First-principles data

DFT-PBE predicts that Pt2Te2SeS (Pm, no. 6) has a mean distance between the platinum site and the 6 closest atoms of 2.609 Å.

PBE+D3(BJ) predicts that W2PtS4Se2 (Cm) has a mean distance between the platinum site and the 6 closest atoms of 2.429 Å.